First-principles data

* Ta₄Nb₃ (No. 191), -2.4% equibiaxial strain in (0001): r2SCAN cell parameter a 5.086 Å, cell length c 5.593 Å, density 13.29 g/cm^3, mean distance to the closest neighbouring atom 2.669 Å, shortest center-to-vertex distance in the Nb coordination polyhedron 2.543 Å, longest Nb–neighbour distance in the first coordination sphere 2.543 Å
* YMn₂O₆ (No. 162): r2SCAN bulk modulus 173 GPa
* TiAl₃ (No. 47): PBEsol (remark: doubtful) mean Fermi velocity ⟨vF⟩ 3.811 10⁵ m/s
* ordered PbS₀.₄Se₀.₆ (No. 139): PBEsol (remark: doubtful: the gap is so narrow that the bands may be inverted) orientationally averaged effective hole mass (harmonic average) 0.102 mₑ
* TaP (No. 160): rSCAN V/N 16 Å3/atom
* LuInP₂O₈ (No. 119): LDA orientationally averaged effective hole mass (harmonic average) 2.783 mₑ, polycrystalline shear modulus in the Voigt-Reuss-Hill approximation 71.89 GPa, isotropic Young's modulus in the Voigt–Reuss–Hill (VRH) scheme 189.2 GPa, highest Gamma-point phonon wavenumber of the calculated cell 1081 cm⁻¹, Poisson's ratio (Voigt–Reuss–Hill average) 0.316, aggregate compressional wave velocity VP 6.645 km s⁻¹
* Cs₂NaInH₆ (No. 225), at 3 GPa: PBEsol V/N 15 Å3/atom
* Tl2CdZnF6 (P4/mmm), +2.4% biaxial strain in the (001) plane: LDA V/N 15 Å3/atom
* MgCuNiAl (No. 216): LAK density of states within about 0.2 eV of the Fermi energy 0.363 states/eV per atom, mean Fermi velocity ⟨vF⟩ 8.540 10⁵ m/s
* KSnFI2 (P21/m): optB88-vdW lowest optical-branch frequency at the BZ center (negative for an imaginary mode) 30.08 cm⁻¹
* AgNbSe₃ (No. 63): MVS density of states within about 0.2 eV of the Fermi energy 0.053 states/eV per atom
* Ta₃Cu₂ (No. 139), in the V₃Cu₂ lattice: r2SCAN density of states within about 0.2 eV of the Fermi energy 0.465 states/eV per atom
* HfPtSi (No. 62): PET-OMAD-S (machine-learned potential) (remark: without LO-TO splitting) maximum zone-center phonon frequency (no LO-TO splitting) 381 cm⁻¹
* ordered LaSe₀.₇₅S₀.₂₅ (No. 221): PBEsol lowest optical-branch frequency at the BZ center (negative for an imaginary mode) 68.52 cm⁻¹, λe-ph 0.380, electron mean free path λ (300 K) 7.255 nm
* Li₂SrSe₂ (No. 164): r²SCAN+rVV10 V/N 23 Å3/atom
* Pt₄Si (No. 87): r2SCAN (remark: without LO-TO splitting) maximum zone-center phonon frequency (no LO-TO splitting) 344 cm⁻¹
* H₂As₂ZrO₆ (No. 164): r2SCAN calculated Eg^dir 4.901 eV
* MgZn2F6 (P-31m), at 16 GPa: vdW-DF-cx V/N 10 Å3/atom
* PdAgO₂ (No. 47), (001)-plane biaxial strain: +2%, cell clamped out of plane: PBEsol (remark: without LO-TO splitting) maximum zone-center phonon frequency (no LO-TO splitting) 525 cm⁻¹
* CaCd7O8 (P3m1): GW (G0W0@HSE06) calculated bandgap 1.7 eV
* LiPtGa (P63/mmc): PET-OMat-S (machine-learned potential) lowest optical-branch frequency at the BZ center (negative for an imaginary mode) -33.15 cm⁻¹
* Ag₆In (No. 12): PBEsol density of states within about 0.4 eV of the Fermi energy 0.277 states/eV per atom
* ordered ZnS₀.₂₅Se₀.₅Te₀.₂₅ (No. 25): PET-MAD-S 1.6 (machine-learned potential) V/N 23 Å3/atom
* Li₂SnF₆ (No. 162): r2SCAN density 4.282 g/cm^3, mean distance to the closest neighbouring atom 1.985 Å, cell parameter a 4.924 Å, cell length c 4.554 Å, average nearest-neighbor distance at the 6-coordinate Sn site 1.981 Å; vs expt.: a = 4.95, c = 4.56 Å (α, Li2ZrF6 type, low-temperature phase)